Simulation summary

| compound | space group | case | method | net magnetic moment μ [μB/atom] | experiment |
|---|---|---|---|---|---|
| Mn3PtN | P-4m2 | (001) in-plane biaxial strain of -1.2% | DFT-LDA | 0.00 | - |
| MnCoNi2 | Pmmm | -1% uniaxial strain along [001] | AM05 | 0.00 | - |
| MnP | P63/mmc | with the lattice vectors of MnAs | DFT (PBE) | 1.36 | unstrained MnP (MnP type, Pnma): saturation moment per atom 0.645 μB (in a saturating field, ferromagnetic state; metamagnetic below 50 K) |
| Mn3S2Se | I-4m2 | spins ferromagnetic | DFT-LDA | 2.38 | - |